Calculated properties

| crystal | case | functional | unit-cell parameter a [Å] | lattice constant c [Å] | doped-site bond distance d_avg, averaged over the 6 nearest neighbours [Å] | relative change in volume per atom [%] |
|---|---|---|---|---|---|---|
| ilmenite LN | point defect Ir_Nb, 1 out of 8 | DFT-r2SCAN | 5.197 | 14.19 | 1.978 | -0.706 |